Simulation summary

Formula, Space group, Functional, Remark, ΔEf [eV per atom]
tetragonal Zr₂SiGeO₈, I4̄, MS2, doubtful: it includes the strain energy of another functional's geometry, -2.88